{"formula": "Ag₃Cd", "sg": "P6₃/mmc", "case": "(0001) slab, 4.7 Å film", "xc": "PET-OMat-S (machine-learned potential)", "surface energy [J/m^2]": 0.6}
{"formula": "PtNiSi2", "sg": "Pmn21", "case": "(010) surface, 10.8 Å film", "xc": "WC", "surface energy [J/m^2]": 2.1}
{"formula": "Zr₂Si₃Ge", "sg": "C2", "case": "(100) slab, 4.5 Å film", "xc": "LDA", "remark": "doubtful: it includes the strain energy of another functional's geometry", "surface energy [J/m^2]": 1.6}
{"formula": "Zr₂Ag", "sg": "I4/mmm", "case": "(001) slab, 11.9 Å film", "xc": "PBE", "remark": "doubtful: it includes the strain energy of another functional's geometry", "surface energy [J/m^2]": 2.2}
{"formula": "CdSiCTe", "sg": "R3m", "case": "(112̄0) slab, 3.9 Å film", "xc": "PBEsol", "surface energy [J/m^2]": 0.5}
{"formula": "yttrium hexaboride", "sg": "Pm3̄m", "case": "(111) slab, 4.7 Å film", "xc": "PET-OMat-S (machine-learned potential)", "surface energy [J/m^2]": 1.5}
{"formula": "Ca2In", "sg": "Pnma", "case": "(010) surface, 5.3 Å film", "xc": "PET-OMAD-S (machine-learned potential)", "surface energy [J/m^2]": 0.5}
{"formula": "Ti₂HfCN₂", "sg": "P3̄m1", "case": "(101̄0) slab, 10.7 Å film", "xc": "r2SCAN", "surface energy [J/m^2]": 3.0}
{"formula": "PbSnSSe", "sg": "R3m", "case": "(11-20) surface, 6.3 Å film", "xc": "PBEsol", "surface energy [J/m^2]": 0.5}
{"formula": "iron palladium", "sg": "R3̄m", "case": "(112̄0) slab, 8.0 Å film", "xc": "EAM (force field)", "surface energy [J/m^2]": 1.8}
{"formula": "TiRhCoAl", "sg": "P4mm", "case": "(110) slab, 6.4 Å film", "xc": "RPBE", "remark": "doubtful: it includes the strain energy of another functional's geometry", "surface energy [J/m^2]": 1.5}
{"formula": "zinc-blende HgSe", "sg": "F-43m", "case": "(110) surface, 6.5 Å film", "xc": "PBEsol", "surface energy [J/m^2]": 0.2}
{"formula": "tetragonal scheelite BiVO4", "sg": "I41/a", "case": "(001) surface, 5.8 Å film", "xc": "PBEsol", "surface energy [J/m^2]": 0.4}
{"formula": "TiSi", "sg": "Cmmm", "case": "(100) surface, 9.1 Å film", "xc": "LDA", "remark": "doubtful: it includes the strain energy of another functional's geometry", "surface energy [J/m^2]": 2.0}
{"formula": "In3PAs2", "sg": "I-4m2", "case": "(100) surface, 8.5 Å film", "xc": "r2SCAN", "surface energy [J/m^2]": 0.6}
{"formula": "AuYS₂", "sg": "P3m1", "case": "(112̄0) slab, 6.6 Å film", "xc": "PET-OMAD-S (machine-learned potential)", "remark": "doubtful: the cells may differ in a second way, such as a distortion that only some of them made, so their differences needn't come from the stated change", "surface energy [J/m^2]": 0.3}
{"formula": "tungsten", "case": "(111) slab, 5.5 Å film", "xc": "MACE-MPA-0 (machine-learned potential)", "surface energy [J/m^2]": 3.8, "expt.": "W (Im-3m): mean surface energy = 2.8 J/m² (solid-vapor surface)"}
{"formula": "ScInN₂", "sg": "P4/mmm", "case": "(110) slab, 11.5 Å film", "xc": "PBEsol", "remark": "doubtful: it includes the strain energy of another functional's geometry", "surface energy [J/m^2]": 1.1}
{"formula": "hcp aluminum", "case": "(101̄0) slab, 4.9 Å film", "xc": "CHGNet 0.3.0 (machine-learned potential)", "surface energy [J/m^2]": 0.5, "expt.": "Al (Fm-3m): mean surface energy = 0.98 J/m² (crystal-vapor)"}
{"formula": "Nb₂AsP", "sg": "Imm2", "case": "(010) slab, 8.5 Å film", "xc": "SCAN", "remark": "doubtful: it includes the strain energy of another functional's geometry", "surface energy [J/m^2]": 2.7}
{"formula": "Al₂Si₂O₇", "sg": "C2/c", "case": "(001) slab, 8.8 Å film", "xc": "SevenNet-0 (machine-learned potential)", "surface energy [J/m^2]": 1.3}
{"formula": "Sc₃Al₂N₅", "sg": "Immm", "case": "(010) slab, 6.6 Å film", "xc": "PBE", "surface energy [J/m^2]": 1.0}
{"formula": "WMo", "sg": "Imma", "case": "(010) slab, 4.4 Å film", "xc": "PBEsol", "surface energy [J/m^2]": 3.2}
{"formula": "Mo2N", "sg": "R-3m", "case": "(11-20) surface, 4.4 Å film", "xc": "PBEsol", "remark": "doubtful: it includes the strain energy of another functional's geometry", "surface energy [J/m^2]": 3.0}